Pd2Ni5 [Immm] was studied in GGA-PBE, where its computed electronic band gap equals 0.0 eV.

MgI2 [R-3m] was studied in r2SCAN+D4, where its arithmetic mean of the Voigt and Reuss shear moduli equals 9.49 GPa, its polycrystalline Young's modulus (Hill) equals 23.75 GPa, its elastic stiffness coefficient c11 equals 49.46 GPa, its elastic stiffness coefficient c12 equals 13.68 GPa and its elastic stiffness coefficient c13 equals 4.77 GPa.

ordered Ga0.5Al0.5N [P3m1, No. 156] (uniaxially strained by +1% along [0001]) was studied in GGA-PBEsol, where its hole effective mass (harmonic mean over directions) equals 0.601 m₀, its energy difference ΔE with respect to the unstrained lattice equals 1.093 meV/atom and its uniaxial tensile stress (negative in compression) equals 3.376 GPa.

Within GGA-PBEsol, MnNbO4 [I-4m2, No. 119] is found to have a total magnetic moment per atom of 0.7 μ_B/atom.